Computed values

r2SCAN+rVV10 gives the band of the Hf-O stretch of O bonded to Hf and Sn (one mode per cell) at the reacting site after the step Sn-O-H* + HfCl4 → Sn-O-HfCl3* + HCl (earlier: SnCl4 binds at O-H and loses Cl as HCl, then H2O replaces the grafted group's Cl with OH, releasing HCl (three times)) on α-cristobalite SiO₂(101) surface with 4.9 single silanol groups per nm² (simulation cell of 1.6 nm²) (remark: such values missed their lab check in r2SCAN+rVV10; the product may have lower forms; less sure, as it couples to atoms that were held) a harmonic wavenumber of 608 cm-1.